Calculated properties

1. amorphous indium gallium oxide (1:1 In:Ga) with one O replaced by N, for E_F at the conduction band minimum and ½N2 and ½O2 reservoirs, at the oxygen site formerly bound to gallium at 1.88 and 1.93 Å and indium at 2.17 Å: HISS (remark: a learned potential made the glass; not checked against measurements, and a related check on crystals missed; one site in one model) ΔE_f (charge +1) 5.90 eV, ΔE_f (charge -1) 3.97 eV
2. GaN, (Va_{N}–Va_{Ga}) defect complex, N↑ − N↓ equivalent to 1 μB at q = -1 and 0 μB at q = -2: r²SCAN + one-dimensional multiphonon theory with HSE06 coupling (remark: such values missed their lab check badly, and real capture can be far faster) direct multiphonon-emission cross section for conduction-band electron capture at 300 K, q = -1 3.2e-19 cm²
3. gaseous ZnCl(NEt2): PBE0-D3(BJ) electric dipole moment 2.65 D, HOMO level -6.04 eV, calculated energy difference between the LUMO and the HOMO 5.47 eV, E_ZPE 365.2 kJ/mol, entropy at 298 K and standard pressure 412 J/(mol K), harmonic wavenumber of the most intense infrared absorption 2956 cm^-1
4. amorphous In2O3, O atom (bonded to 3 In; to 4 In without the defect; 3.90 Å from the defect) at an O vacancy (charge +2; the missing O was bonded to 4 In; nearest metals In at 2.1 Å, In at 2.2 Å, In at 2.3 Å, In at 2.7 Å and In at 3.5 Å): HSE06 on r²SCAN geometries (remark: such values missed their lab check; a learned potential made the glass; the structure isn't a minimum in HSE06; includes a lasting rearrangement of the glass) ¹⁷O quadrupolar coupling constant C_Q -2.19 MHz
5. gaseous Al(C5Me5), name: (pentamethylcyclopentadienyl)aluminium: ωB97X-D3(BJ) distance from the aluminum centre to a ligand carbon atom 2.290 Å
6. gaseous SbMe2(SMe), name: (methanethiolato)dimethylantimony: CCSD(T)//ωB97X-D3(BJ) (remark: not checked against measurements) vertical IE 8.48 eV, first adiabatic ionization energy 7.95 eV, adiabatic electron affinity (EA_a) 0.07 eV, vertical electron detachment energy of the anion 0.75 eV
7. Nb-for-S substitution in a freestanding 2H-phase MoS2 monolayer: HSE06 (remark: such sites, shapes and spins missed their lab check) μ_spin, net, at charge -1 2 μB, separation between the Nb atom and its closest neighbour, Mo, for q = -1 2.59 Å, net atomic charge of Nb from Bader analysis, charge state -1 0.90 e
8. gas-phase reaction Ga(NEtMe)3 → Ga(NEtMe)2 + NEtMe: r²SCAN-D4//PBE0-D3(BJ) (remark: not checked against measurements) BDE at 298 K 271.3 kJ/mol
9. gaseous GaH2(py), name: dihydrido(pyridine)gallium: ωB97M-V//ωB97X-D3(BJ) (remark: not checked against measurements; a ground state's spin is unsure; spin-contaminated) adiabatic electron affinity (EA_a) 0.64 eV
10. Si-Sn bond breaking by H2O in the water-solvated SiF3-SnH3 cluster model of SiGeSn, associative reaction in pure water with 3 more waters included explicitly: PBE0-D3(BJ)/SMD//B3LYP-D4 (remark: this method missed its lab check; in ωB97M-V/SMD it lies below a neighboring minimum, so is no barrier from that side) Gibbs energy ΔG of transition state 2 (transfer of hydrogen) relative to the infinitely separated reactants at 25 °C 12.6 kJ/mol
11. H3PO4 attack on a SiF3-OGe(OH)3 cluster representing oxidized SiGe with Si–O bond rupture in aqueous medium, associative attack at 1 molar etchant, with 3 more water molecules included explicitly: B3LYP-D4/C-PCM (remark: this method missed its lab check) Gibbs free energy at 25 °C of the upper point relative to the lower point (points taken from the ωB97M-V barrier) 30.4 kJ/mol
12. m-ZrO2, (F_{i}–Ge_{Zr}) defect complex, charge -1, on the O site with 3 Zr at 2.05 to 2.16 Å, atom: F with 3 Zr at 2.17 to 2.45 Å, 7 O at 2.39 to 2.77 Å and 1 Ge at 2.71 Å, part of the defect: r²SCAN ΔSCF (remark: such values missed their lab check, which had only other elements) F 1s core-level binding energy shift relative to substitutional F on the O site in charge state +1 -1.65 eV, initial-state component of the F 1s XPS chemical shift, referenced to fluorine substituting for oxygen in the +1 charge state -1.51 eV, final-state component of the F 1s CLS (vs. F_O with q = +1) -0.14 eV
13. amorphous Zr2Al2O7 network, one H2O molecule, most stable site in a single supercell, center 2.37 Å from the nearest unperturbed host atom, shortest guest–host distance d(H–O) = 1.56 Å: r²SCAN+rVV10 (remark: not checked against measurements; a learned potential made the glass; for the intact gas, which may also react with the glass) solution energy (relative to the free gas, negative if bound) -0.69 eV, ZPE correction to E_sol 0.13 eV
14. gas-phase dissociation BCpCl2 → BCl2 + Cp: B2GP-PLYP-D3(BJ)//ωB97X-D3(BJ) (remark: not checked against measurements) 0 K bond dissociation energy 3.65 eV
15. gas-phase dissociative electron attachment e⁻ + HfCl3(OSiMe3) → HfCl3 + OSiMe3⁻: PBE0-D3(BJ)//ωB97X-D3(BJ) (remark: not checked against measurements) thermodynamic threshold (T = 0 K) 3.30 eV
16. amorphous TiO2 with 4.1 OH per nm², reaction O-H* + HfCl4 → O-HfCl3* + HCl at a full inhibitor layer of acetic acid (bound by AcOH + OH* → C2H3O2* + H2O; 4.1 per nm²), less one molecule per cell,, 1.46 nm² cell: ωB97M-V//r²SCAN+rVV10 (remark: not checked against measurements; one patch of a glass that a learned potential made) saddle-point energy relative to the isolated reactants -0.56 eV, activation barrier from the adsorbed state 0.69 eV, ΔE_TS = E_TS(with inhibitor) − E_TS(without inhibitor), best site on each surface 0.88 eV, E(adsorbed products) − E(separated reactants) -0.78 eV, energy of the separated products relative to the separated reactants -0.46 eV
17. 4H-SiC in No. 186, (Va_{Si}–Ti_{Si}) defect complex, 4H polytype, charge -3, spin 1/2, on the hexagonal site of Si and the quasi-cubic site of Si, about C1 symmetry: PBEsol on HSE06 geometries net unpaired spin on all carbon atoms combined 0.92 electrons, net unpaired spin on all silicon atoms combined 0.07 electrons, net unpaired spin on all titanium atoms combined 0.00 electrons
18. amorphous ternary oxide containing gallium and zinc in a mole ratio of 2 to 1, Ga atom (neighbours O at 1.82, 1.84 and 1.88 Å; nearest metal Ga at 2.80 Å; 1.48 Å from the defect) at an O vacancy (charge +1; the missing O was bonded to 3 Ga; nearest metals Ga at 1.5 Å, Ga at 2.0 Å, Ga at 2.9 Å, Zn at 3.4 Å and Ga at 3.5 Å): LAK on r²SCAN geometries (remark: a learned potential made the glass; this form is never the stable one in HSE06) s-projected atomic spin population (PAW sphere) 0.050 electrons, p-projected spin density integrated over the atomic PAW sphere 0.080 electrons, l = 2 spin population in the atom's PAW augmentation sphere 0.014 electrons
19. amorphous SiO2 surface bearing 4.1 OH groups per nm², reaction O-H* + Hf(MeCp)2Me(OMe) → O-Hf(MeCp)2(OMe)* + CH4 (Hf(MeCp)2Me(OMe) = methoxo(methyl)bis(methylcyclopentadienyl)hafnium) at a full inhibitor layer of bis(dimethylamino)dimethylsilane (bound by SiMe2(NMe2)2 + H* → SiC4H12N* + C2H7N; 2.1 per nm²), surface cell area 1.45 nm²: r²SCAN+rVV10 (remark: one patch of a glass that a learned potential made; the slab has a lower form) H–C distance between the reacting atoms in the transition state 1.27 Å, Hf–O distance between the reacting atoms in the transition state 3.88 Å, O–H distance between the reacting atoms in the transition state 1.39 Å, Hf–C distance between the reacting atoms in the transition state 2.46 Å
20. polycrystalline bcc Mo interconnect line with a 1 nm nonconducting liner, depth-to-width ratio 2, at 295 K, specularity p = 0, grain length equal to conductor width: PBEsol + a Boltzmann-Landauer line model (remark: not checked against measurements; some of the line model's inputs missed their lab checks; the grain boundaries' resistance may not be converged) R/L at 8 nm trench width 2980 Ω/μm, R/L at 10 nm trench width 1410 Ω/μm, R/L at 15 nm trench width 404 Ω/μm, R/L at 20 nm trench width 177 Ω/μm, R/L at 50 nm trench width 16.6 Ω/μm, R/L at 12 nm trench width 793 Ω/μm
21. the aqueous cleavage of the Si-C bond of SiF3-CH(SiH3)2 (a cluster model of SiC or SiCO) by F⁻, 3 further explicit waters, etchant at 1 mol/L, associative path: DLPNO-CCSD(T)/CBS//B3LYP-D4 plus ωB97M-V/SMD solvation (remark: this method missed its lab check; the change with temperature is unreliable) log10 of the Eyring rate constant per bond (s⁻¹) at 80 °C and 1 M etchant -5.8
22. HCOOH(a) → HCO(a) + OH(a) on Ru(0001) precovered with 9.8 × 10¹⁴ CO/cm², supercell area of 1.02 nm²: rev-vdW-DF2 (remark: this method missed its lab check on clean surfaces' barriers; the barrier may be too high, as the path starts above the reactants' lowest state) reaction barrier measured from the adsorbed reactant 1.08 eV, reverse E_a relative to isolated adsorbed products 1.08 eV, transition-state destabilization relative to the clean surface, both energies referenced to the gas (positive = less stable) 0.46 eV
23. wurtzite Ga0.75Sc0.25N with B on 4.17% of the cation sites, stress-free, one quasi-random Ga34Sc12B2N48 cell: r²SCAN+rVV10 (remark: this method missed its lab check) ε_∞,⊥ 5.72, ε_∞,∥ 5.90
24. gaseous MoOCl(NEtMe), name: chloro(ethylmethylamido)oxomolybdenum: ωB97M-V//ωB97X-D3(BJ) (remark: not checked against measurements; a ground state's spin is unsure) first adiabatic ionization energy 7.43 eV, vertical EA 1.21 eV, adiabatic electron affinity (EA_a) 1.41 eV
25. the aqueous equilibrium [MoO3(H3SiO4)]⁻ ⇌ [MoO3(H2SiO4)]²⁻ + H⁺, ligand, in any protonation state: silicate: PBE0-D3(BJ)/SMD//B3LYP-D4 with 12 explicit outer waters (remark: the same calculation in ωB97M-V/SMD missed its lab check; the method's mean absolute error on like measurements is 2.2 log units) acid dissociation constant (pKa) at 25 °C 10.1
26. one Cu atom filling a single Rh vacancy 0.2 Å beneath the Al/Rh-terminated (110) facet of RhAl: BEEF-vdW on rescaled rev-vdW-DF2 geometries (remark: the same calculation in rev-vdW-DF2 missed its lab check on pure metals) energy to replace one rhodium atom with copper using the elemental solids as reservoirs 1.18 eV, energy of the impurity at this site relative to the same kind of site 4.3 Å deep (negative means more stable here) -0.84 eV
27. InGaZnO4 in No. 10, Sb_{Ga} defect, ordered cation arrangement, net magnetization 0 μB (q = +2), 1 μB (q = +1): HSE06 (remark: one charge is never the lowest (negative U); such barriers missed their lab check, and real ones can be far lower) classical hole capture barrier at charge +1 from the configuration coordinate diagram 0.34 eV
28. CoSi in No. 198, randomly distributed N interstitials, 3.1 defects per 100 lattice sites: LDA on PBEsol geometries DOS at E_F 0.23 states/(eV atom)
29. W(110) with 0.9 Cl per nm² on its terrace, etch step *WOCl + *Cl → WOCl2(g) (the W is an adatom, and takes Cl from the terrace), 1.13 nm² cell: r²SCAN+rVV10 zero-point vibrational energy correction to the activation barrier -0.02 eV
30. the reaction SiICH3* → SiCH3* + I* on Si-terminated Mo3Si(110): r²SCAN+rVV10//rev-vdW-DF2 (remark: the same calculation in rev-vdW-DF2 missed its lab check) reaction barrier measured from the adsorbed reactant 0.09 eV
31. Al3Li in No. 221, substitutional Cl (Cl_Li) in the off-centre configuration: RPBE + defect scattering theory (remark: not checked against measurements) dilute-limit defect resistivity per at.% 8.87 μΩ cm per at.%
32. single gas-phase pair of neutral Au and Hg atoms, lowest-lying state found, unrestricted orbitals: scalar-relativistic r²SCAN number of unpaired electrons (n_α − n_β) at r = 0.5 Å 1, number of unpaired electrons (n_α − n_β) at r = 0.6 Å 1, number of unpaired electrons (n_α − n_β) at r = 0.7 Å 1, number of unpaired electrons (n_α − n_β) at r = 0.8 Å 1, number of unpaired electrons (n_α − n_β) at r = 0.9 Å 1, number of unpaired electrons (n_α − n_β) at r = 1 Å 1